Computed values

1. PdCu2AgF8 (C2/m): r²SCAN+U avg. Bader vol. (Ag) 15.5 Å^3, avg. Bader vol. (Cu) 9.7 Å^3, avg. Bader vol. (Pd) 14.1 Å^3, avg. Bader vol. (F) 13.2 Å^3
2. Y6PdAu5 (Cmmm): r2SCAN DOS(E_F) (with SOC) 0.50 per eV per atom
3. TbAg(C2O4)(SO4)·H2O (C2/m): r²SCAN+rVV10 average Bader charge of Ag 0.71 e, average Bader charge of Tb 2.35 e, average Bader charge of H 0.65 e, average Bader charge of C 1.76 e, average Bader charge of S 4.11 e, average Bader charge of O -1.33 e
4. Bi2Sr4O9 (P2_1/c): r2SCAN CBM effective mass 1.00 m0
5. Y10Sn3As3 (P-62m): r2SCAN enthalpy of formation -1.03 eV per atom
6. Cs2Zr(IO3)6 (R-3): r2SCAN single-crystal elastic constant C15 5.6 GPa
7. C6H5BrN2O (P21/c): r²SCAN+rVV10 K/G 3.50, longitudinal sound velocity v_L 3.02 km/s, speed of sound (transverse waves) 1.37 km/s, average sound velocity 1.55 km/s, Debye temperature T_D 206 K, κ_ph,min 0.64 W/(m·K)
8. BiSn3Pd4Sr2 (P-4m2): r2SCAN enthalpy of formation -0.71 eV per atom
9. Rh4ZrLa2As3 (P-4m2): r2SCAN mean interband ε″ (800–2500 nm) 24
10. Ni2YbSi2 (I4/mmm): r2SCAN ε″ (interband, 3 eV) 8.2, ε″ (interband, 5 eV) 7.3
11. Sr2Rh4IrSb3 (P-4m2): r2SCAN d_NN(Rh–Ir) 2.57 Å, d_NN(Rh–Sb) 2.57 Å, d_NN(Sr–Sb) 3.41 Å
12. BiIn7Cs2 (P-4m2): r2SCAN plasma frequency ω_p 3.49 eV, rms Fermi velocity ⟨v_F²⟩^(1/2) 6.42 ×10⁵ m/s, ρλ 27.9 ×10⁻¹⁶ Ω m², smallest principal plasma frequency 1.40 eV, maximum Drude plasma frequency 4.16 eV, product of bulk resistivity and mean free path (ρ_0λ) along the optimal axis 19.9 ×10⁻¹⁶ Ω m²